crystal  symmetry  case  functional  remark  result
Au(111) bearing 3.4 terrace Br per nm²  -  etch step *AuBr + *Br → AuBr2(g) (the Au is an adatom, and takes Br from the terrace), 1.16 nm² slab cell  r2SCAN+rVV10  not checked against measurements; the open-shell product is less sure  ΔE to the separated products 2.53 eV; energy to desorb the gaseous product 3.03 eV
Si3N4  -  N recoil, beta-Si3N4, struck atom on no threefold rotation axis, 3 bonds to Si, box of 182 atoms at 0 K, initial kinetic energy 27.1 eV directed along [-0.28 -0.4 0.68 1], 27° from the vector to a bonded atom, N atom 2.8 Å ahead and 0.5 Å off the recoil line, single simulation  HSE06 on r2SCAN geometries  not checked against measurements  excess energy of the relaxed damaged cell over the undamaged cell 9.99 eV
a-InGaZnO (In:Ga:Zn = 1:1:2)  -  In atom (bonded to 5 O at 2.04 to 2.30 Å), undefected host, quenched structure no. 4  DFT-r2SCAN  such values missed their lab check, which had only other elements; a learned potential made the glass  ¹¹⁵In C_Q 322 MHz; η_Q 0.80
Al substituting for Sc at the metastable form of the coincidence interface of Al3Sc(111) with N-terminated wurtzite AlN(000-1)  -  substituting on the most open Sc site, one antisite atom per 1.16 nm², matched at 4:13 surface cells, rotated by 13.9°, AlN strained by 3.2% and 3.2%  DFT-r2SCAN  not checked against measurements; an idealized interface, with no sites tried inside the AlN; the clean interface may be only metastable  E_seg relative to a substitutional site in bulk Al3Sc (negative if bound) -0.72 eV
Al(CH3)3/Al3Sc(111) (Al/Sc termination, acac precoverage 2.5 × 10¹⁴ cm⁻²)  -  2.03 nm² cell, acac: acetylacetonate  rev-vdW-DF2  this method missed its lab check on clean surfaces; the layer rearranges into a higher form than its reference, and a lower one may exist; the clean surface's cell may differ in width  E_ads − E_ads(clean surface), positive if weaker 0.18 eV
B-O bond-breaking step in wet etching of B2O3 (modeled by the B(OH)2-OB(OH)2 cluster) by liquid water  -  in neat water with 3 additional explicit waters, associative route  PBE0-D3(BJ)/SMD//B3LYP-D4  this method missed its lab check  relative Gibbs energy of the pre-reactive complex (25 °C, separated reactants as zero) 6.5 kJ/mol; G(TS1) − G(separated reactants) for B–O formation at 25 °C 41.5 kJ/mol; relative free energy ΔG of the adduct IM1 at 25 °C (separated reactants taken as zero) 31.4 kJ/mol; second-intermediate free energy referenced to the free reactants (adduct, 25 °C) 40.7 kJ/mol; relative free energy ΔG of the adduct INT3 at 25 °C with the separated reactants as reference 45.9 kJ/mol; ΔG_TS4 relative to the sum of the isolated reactants (B-O scission, T = 25 °C) 47.9 kJ/mol
gaseous LaF  -  name: lanthanum monofluoride  binary-encounter-Bethe (BEB) theory on Hartree-Fock orbitals with an ωB97M-V threshold  not checked against measurements; its ionization threshold is unsure; Hartree-Fock's electronic state may differ from DFT's; spin-contaminated  total electron-impact ionization cross section Q_ion(50 eV) 8.46 Å²; total electron-impact ionization cross section Q_ion(70 eV) 8.19 Å²; total electron-impact ionization cross section Q_ion(100 eV) 7.53 Å²; total electron-impact ionization cross section Q_ion(200 eV) 5.67 Å²; total electron-impact ionization cross section Q_ion(500 eV) 3.27 Å²; total electron-impact ionization cross section Q_ion(1000 eV) 1.98 Å²
a-InGaZnO (In:Ga:Zn = 2:1:1)  -  O atom (bonded to 1 In, 1 Ga and 1 Zn; to 2 In and 1 Zn without the defect; 3.89 Å from the defect) at an O vacancy holding one H (charge -1; as H on metal; the missing O was bonded to 1 In, 1 Ga and 1 Zn; nearest metals Zn at 1.9 Å, In at 2.2 Å, Ga at 2.4 Å, Ga at 3.0 Å and Ga at 3.4 Å)  DFT-r2SCAN  such values missed their lab check; a learned potential made the glass; metals trap two of the electrons, and in HSE06 such forms are almost never as stable as charge +1; includes a lasting rearrangement of the glass  oxygen-17 quadrupolar coupling C_Q 4.24 MHz; η_Q 0.73
bare Cu(111)  -  reaction CoCp2 → C10H9Co* + H* (by C-H scission; CoCp2 = bis(cyclopentadienyl)cobalt) at a full inhibitor layer of acetylacetone (enol) (bound by Hacac → C5H7O2* + ½ H2; 2.7 per nm²), less one molecule per cell,, 1.48 nm² cell  optB88-vdW//r2SCAN+rVV10  not checked against measurements; the inhibitors move aside, over an unknown barrier  TS energy relative to separated reactants 0.08 eV; activation energy E_a referenced to the adsorbed state 1.33 eV; E_TS(inhibited) − E_TS(uninhibited), each at its best site 0.07 eV; energy of the adsorbed products relative to the separated reactants -0.78 eV
Bi8Ni8SI  P4, #75  r2SCAN-relaxed structure  r2SCAN with spin–orbit coupling + Boltzmann transport with a constant mean free path  the same calculation in r2SCAN missed its lab check; a component's sign depends on the scattering that is assumed; so anisotropic that a polycrystal's value can lie far from the mean  ordinary low-field Hall coefficient R_H for B ∥ a at 295 K (negative for electrons) -1.60 ×10⁻¹⁰ m³/C; 295 K low-field ordinary Hall coefficient (B along c, electrons negative, holes positive) -16.8 ×10⁻¹⁰ m³/C; orientation-averaged normal Hall coefficient at 295 K (low field, negative for n-type conduction) -6.66 ×10⁻¹⁰ m³/C
freestanding Ga2O3 membrane with (-201) faces and 6 cation layers, taken from the β polymorph (C2/m)  -  Miller indices referred to a 12.2 × 3.0 × 5.8 Å cell, under -2% biaxial strain, clean surfaces  r2SCAN+rVV10  not checked against measurements  avg. cation Bader charge, cation layer no. 1 from surface, avg. of both faces 1.94 e; avg. cation Bader charge, cation layer no. 2 from surface, avg. of both faces 1.93 e; avg. cation Bader charge, cation layer no. 3 from surface, avg. of both faces 1.95 e
WC  P-6m2  dissolved Si, rich limits set by the pure elements or spontaneous vacancies, ignoring other compounds  PBEsol on r2SCAN geometries  not checked against measurements  equilibrium interstitial diffusion activation energy Q in the W-rich limit, measured from its lowest-energy site 5.01 eV; equilibrium interstitial diffusion activation energy Q in the C-rich limit, measured from its lowest-energy site 4.51 eV
a-InGaZnO4 (low density, 4.75 g/cc)  -  In atom (neighbours O at 2.06, 2.08 and 2.14 Å; H at 1.71 Å; nearest metal Zn at 3.16 Å; 1.71 Å from the defect) at interstitial H (charge -1; as H on metal; nearest metals In at 1.7 Å, Zn at 2.8 Å, Ga at 3.6 Å and Ga at 3.8 Å)  HSE06 ΔSCF on r2SCAN geometries  not checked against measurements; a learned potential made the glass; usually not the lowest form at this charge; without the cell's charged background, about 0.2 eV higher per unit of positive charge  XPS chemical shift ΔE_b of the In 3d level relative to its mean in the defect-free film -0.32 eV
Co/o-Hf0.5Zr0.5O2/Co stack in short circuit ((111)-oriented Pca2_1 film, (0001)-oriented metal)  -  thickness: 6 cation planes, alloy: ordered, electrodes: hcp Co strained to the film, model: abrupt single-domain, P reference: cubic fluorite  RPBE on r2SCAN+rVV10 geometries  the same calculation in HSE06 missed its lab check  electron barrier Φ_e at the interface with negative bound polarization charge 1.45 eV; electron injection barrier at the electrode to which the polarization points 1.44 eV; hole Schottky barrier height with polarization pointing away from the interface 2.69 eV; depth of the valence-band maximum below the electrode Fermi level (P toward the interface) 2.70 eV
clean Mo(110) surface  -  (tert-butylimido)tris(dimethylamido)tantalum adsorbed, in-plane cell area 1.12 nm²  transition-state theory on r2SCAN+rVV10  -  Arrhenius E_des for intact molecular desorption at 250 °C 4.13 eV; log10(A_des / s⁻¹) for molecular desorption at 250 °C 23.4; log10 k_des (k_des in s⁻¹) for desorption of the intact molecule at 150 °C -25.9; log10 k_des (k_des in s⁻¹) for desorption of the intact molecule at 250 °C -16.4; log10 k_des (k_des in s⁻¹) for desorption of the intact molecule at 350 °C -10.0; log10 k_des (k_des in s⁻¹) for desorption of the intact molecule at 450 °C -5.5
bare Si0.5Ge0.5(100), with buckled dimers (p(2×2))  -  reaction B2H6 → B2H5* + H*, 1.22 nm² cell  rev-vdW-DF2//r2SCAN+rVV10  not checked against measurements; one random arrangement of the alloy; other bonds change too  energy of the adsorbed products relative to the separated reactants -1.08 eV
the gas-phase dissociation MgMe(OH) → MgMe + OH  -  -  ωB97M-V//ωB97X-D3(BJ)  not checked against measurements  bond dissociation energy (BDE) at 0 K 4.77 eV
the gas-phase dissociative electron attachment e⁻ + WF5(OH) → WF5⁻ + OH  -  -  B2GP-PLYP-D3(BJ)//ωB97X-D3(BJ)  not checked against measurements  thermodynamic energy threshold E_thr at 0 K 1.92 eV
bimolecular gas-phase exchange AlH(CH3)2 + Al(C2H5)3 → AlH(C2H5)(CH3) + Al(C2H5)2(CH3)  -  -  PBE0-D3(BJ)//ωB97X-D3(BJ)  not checked against measurements  enthalpy of reaction at 298 K -0.1 kJ/mol
Ta(110) with adsorbed PH3 and no other surface species or termination layer  -  coverage 0.81 per nm², reacted: split into P (on Ta) and 3 × H (on Ta), 3 P-H bonds opened  rev-vdW-DF2  -  shortest adsorbate–surface P–Ta distance 2.45 Å
YNiGa2 intermetallic  Cmcm, #63  r2SCAN-relaxed structure, a < c < b  DFT-HSE06  -  v_F (Fermi-surface average) 6.67 ×10⁵ m/s
diamond (C)  -  Ru on a lattice site, total spin moment of 1 μB in the +1 charge state and 0 μB in the 0 charge state  DFT-r2SCAN  one charge would lose its carrier to a band  generalized coordinate change ΔQ, charge states +1/0 0.24 amu^½ Å; maximum ionic displacement between the +1 and 0 charge states 0.02 Å
Si–Si bond cleavage by HF in water at the (100)-like SiH2-Si edge site of the H-terminated Si10 cage cluster  -  explicit solvation by 3 extra waters, 1 molar etchant, direct channel, not via an adduct  LC-ωPBE-D3(BJ)/SMD//B3LYP-D4  this method missed its lab check; the change with temperature is unreliable  per-bond log10 TST rate (rate in s⁻¹) for 1 M etchant at T = 80 °C -6.4
a-InGaZnO (In:Ga:Zn = 2:1:3)  -  Zn atom (bonded to 4 O at 1.90 to 2.11 Å), undefected host, quenched structure no. 1  LAK on r2SCAN geometries  such values missed their lab check; a learned potential made the glass  zinc-67 quadrupolar coupling C_Q 25.3 MHz